Simulation summary

With transition-state theory on r²SCAN-D4//ωB97M-V, we obtain for the gas-phase reaction PbEt4 → PbHEt3 + C2H4 (remark: not checked against measurements) a log10 of the high-pressure rate constant in s⁻¹ (200 °C) of -15.3, a log10 of the high-pressure rate constant in s⁻¹ (300 °C) of -10.4 and a log10 of the high-pressure rate constant in s⁻¹ (400 °C) of -6.9.
Calculations on the B-P pair (B_C–P_Si) in 4H-silicon carbide (4H polytype, charge 0, on the C site with 4 Si at 1.89 Å and the Si site with 4 C at 1.88 to 1.89 Å, atom: C with 1 P at 1.84 Å and 3 Si at 1.91 to 1.92 Å, 1.8 Å from the defect) with HSE06 ΔSCF on r²SCAN geometries (remark: such values missed their lab check) yield a core-level C 1s binding-energy shift (relative to the same site in the perfect crystal) of 0.62 eV and a core-level C 1s binding-energy shift (relative to the mean over C's sites in the perfect crystal) of 0.59 eV.
With LAK on r²SCAN geometries, we obtain for a Zn atom (bonded to 4 O at 1.94 to 2.04 Å) in amorphous InGaZnO4 with a low mass density of 4.75 g cm⁻³ (quenched sample no. 3, free of defects) (remark: such values missed their lab check; a learned potential made the glass; the sign means little, as η is near 1) a quadrupole coupling C_Q of ⁶⁷Zn of 20.3 MHz.
With r²SCAN+rVV10//rev-vdW-DF2, we obtain for a (1 0 1) slab of pentamolybdenum trisilicide (Mo5Si3) in I4/mcm, tetragonal (outer planes as cut: Mo/MoSi/Mo/Si at depths of 0.0/0.1/0.2/0.5 Å, axes: 9.7 × 9.7 × 4.9 Å) (remark: not checked against measurements) a surface energy (at mid-range chemical potentials) of 3.32 J/m².
Calculations on the wet-etch step in which H2SO4 in water breaks the Ga-O bond of the Ga2O3 cluster model Ga(OH)2(H2O)-OGa(OH)2(H2O) (pathway with the new ligand coordinating to the metal first, 3 additional explicit waters, preformed etchant complex at 1 mol/L) with ωB97M-V/SMD//B3LYP-D4 (remark: this method missed its lab check; the metal has fewer neighbors than in many solids, so may react far more easily than its film; the metal may hold too few waters; ωB97M-V's barriers on metals are below measured ones; forms with a further bridge, which can be much lower, were left out) yield a gas-phase electronic part of the Gibbs energy barrier at 25 °C of 68.4 kJ/mol, a continuum solvation part of the Gibbs energy barrier at 25 °C of -16.3 kJ/mol, a zero-point part of the Gibbs energy barrier at 25 °C of 2.0 kJ/mol, a thermal enthalpy part of the Gibbs energy barrier at 25 °C of -2.6 kJ/mol and an entropic (-TΔS) part of the Gibbs energy barrier at 25 °C of 5.1 kJ/mol.
With r²SCAN+rVV10, we obtain for a parallel bilayer of MoS2 with its upper layer shifted 1/6 of the cell's long diagonal from AbA AbA stacking (at +4% biaxial strain, sites lettered from the bottom, anions in capitals, AbA BcB is at 1/3) (remark: not checked against measurements) an energy relative to AbA BcB stacking of 50.59 meV per unit cell, an interlayer spacing between the facing atomic planes of 3.437 Å and an electrostatic potential step (vacuum above minus below) of -10.3 mV.
Calculations on perovskite SrTiO3 with 1 In_Ti and 1 Nb_Ti substitutions in 4 formula units (zero-stress geometry in P1, lowest-energy atomic arrangement found, axes chosen so that apc ≤ bpc ≤ cpc) with PBEsol on r²SCAN+rVV10 geometries (remark: not checked against measurements) yield a mean Born effective charge of Sr along a of 2.51 e, a mean Born effective charge of Sr along b of 2.53 e, a mean Born effective charge of Sr along c of 2.61 e, a mean Born effective charge of Ti along a of 6.46 e, a mean Born effective charge of Ti along b of 6.48 e and a mean Born effective charge of Ti along c of 6.09 e.
Calculations on an O vacancy near an interface of the HfO2/SiO2/Si(110) stack (amorphous HfO2 side of the first SiO2/HfO2 boundary, interface 2, depth 0.9 Å, site coordinated to 3 Hf) with TASK (remark: one site in one model; a lower structure may be missing; the same calculation in HSE06 missed its lab check) yield a transition level above valence band of Si (+2/0) of 0.69 eV.
With HSE06-D3(BJ)//r²SCAN+rVV10 with a CCSD(T) cluster correction, we obtain for the etch step (*O)3SiF + HCl(g) + H2O(g) → (*O)2SiClF + *OH + H2O(g) (HCl breaking the Si-O back bond, with H2O as the proton's relay) on α-cristobalite SiO2(101) surface with 4.9 single silanols/nm² (supercell cross-section 1.63 nm²) (remark: r2SCAN+rVV10 missed its lab check on barriers; a lower adsorbed state, with the proton already passed, may exist) an activation barrier (from the adsorbed state) of 1.66 eV.
With HSE06-D3(BJ)//r²SCAN+rVV10, we obtain for the etch step (*Ge)2(*GeH)GeH + HF(g) + H2O(g) → (*Ge)2(*GeH)GeF + H2(g) + H2O(g) (HF replacing H, with H2O as the proton's relay) on H-terminated Ge(100)-(2×1) (one H per dimer atom) (supercell cross-section 1.28 nm²) (remark: r2SCAN+rVV10 missed its lab check on barriers) an activation barrier (from the adsorbed state) of 1.60 eV, a transition-state energy (relative to the separated reactants) of 0.88 eV and a reverse barrier (from the adsorbed products) of 1.57 eV.
Calculations on the removal of one surface atom as Ag(g) on initially bare Ag(111), after adsorbing 4.6 Cl per nm² (0.86 nm² cell) with RPBE//r²SCAN+rVV10 (remark: not checked against measurements; an upper bound) yield a removal energy (at the easiest site found, with any ligands taken from the surface) of 2.16 eV.
Calculations on vacancy-mediated migration of Sn in ruthenium aluminide (RuAl) in Pm-3m, cubic (substituting for Ru, as a complex with a vacant Ru site) with r²SCAN yield a Bader charge of Sn (in the lowest state) of -0.53 e, a magnetic moment of Sn (in the lowest state) of 0.0 μB, a relaxation volume (in the lowest state) of 7.8 Å³, a shortest Sn-Al distance (in the lowest state) of 2.75 Å and a shortest Sn-Ru distance (in the lowest state) of 2.81 Å.